amorphous hydrogenated silicon carbonitride (a-SiCN:H) containing 21 at.% hydrogen (Si₄₆N₃₂C₂₆H₂₈ model), reaction Si-H + HF → Si-F + H2 of one molecule with one Si-H bond, at one 1.49 Å bond picked as typical, with the attacked Si bonded to H at 1.49, N at 1.80, C at 1.88 and C at 1.96 Å, and the leaving H to 1 Si by r2SCAN+rVV10 (remark: this method missed its lab check on reaction energies; the glass is a bond-switching model; this glass's gap and easiest reactions may be those of defects) -> free energy change of the reaction at 25 °C with the by-product evolved as gas and every gaseous species at 1 bar -1.58 eV, free energy change of the reaction at 400 °C with the by-product evolved as gas and every gaseous species at 1 bar -1.50 eV, free energy change of the reaction at 900 °C with the by-product evolved as gas and every gaseous species at 1 bar -1.42 eV